Within PBEsol, a two-dimensional (2D) nanosheet of Ge2SeS (remark: doubtful: it includes the strain energy of another functional's geometry) is found to have a mixing enthalpy ΔH_mix with respect to GeSe and GeS in the same 2D structure of 5.236 meV atom⁻¹.
Within r2SCAN, the HfSnO4 (010) surface (space group P21/c) (7.2 Å thick) is found to have an electron affinity χ of 5.2 eV.
Pt_Pd in CaPdBr6 (space group R-3) (on 1 of 4 sublattice sites) was studied in r2SCAN (remark: doubtful: it includes the strain energy of another functional's geometry), where its substitution energy equals -0.4 eV.
Ti3GeO8 (space group Imm2) was studied in LDA, where its formation enthalpy equals -3.0 eV per atom.
the Al2AsBi (11-20) surface (space group P3m1) (6.4 Å thick) was studied in LAK, where its ionization potential equals 4.8 eV.
WIrO4 (space group P-421m) was studied in PBEsol, where its lattice constant a equals 4.582 Å and its unit-cell parameter c equals 6.312 Å.
Within LDA, Hf3TiN4 (space group I4/mmm) is found to have a mean density of states in a window of roughly ±0.4 eV centred on EF of 0.376 states/eV per atom.
Within PBEsol, AgCuO (space group P4322) is found to have a calculated electronic band gap of 0.3 eV.
Within AM05, V_In^0 in Na2Li4InSb (space group R-3m) (32-atom supercell, elemental reference states) (remark: doubtful: it includes the strain energy of another functional's geometry) is found to have a ΔEf of 1.1 eV.
the Ca3SSe2 (11-20) surface (space group P-6m2) (8.2 Å thick) was studied in PBE, where its ionization potential equals 4.9 eV.
The (100) surface of VMoPt4 (space group C2/m) (12.6 Å film) was studied in PBE, where its mean density of states in a window of roughly ±0.2 eV centred on EF equals 1.058 states/eV per atom.
Within PBE, Se_I (4-fold site) in hexagonal BaI2 (5.56% Se substitution) (remark: doubtful) is found to have a largest local spin magnetic moment μ_spin of 0.278 μ_B.
Within PBEsol, neutral antisite vanadium on the Si sublattice in cubic V3Si (32 atoms per supercell) is found to have a mean density of states in a window of roughly ±0.4 eV centred on EF of 1.161 states/eV per atom.
S_O in a sheet of H3OCl (on 1 of 4 sublattice sites) was studied in PBE (remark: doubtful), where its electron affinity χ equals 2.1 eV.
the NbWC2 (110) surface (space group P4/mmm) (4.4 Å thick) was studied in PBEsol, where its mean density of states in a window of roughly ±0.2 eV centred on EF equals 0.550 states/eV per atom.
Within HSE03, the chalcopyrite CuInS2 (110) surface (5.8 Å thick) is found to have an electron affinity χ of 4.1 eV. Experimentally, CuInS2 (chalcopyrite, I-42d) has an electron affinity of 4.04 eV.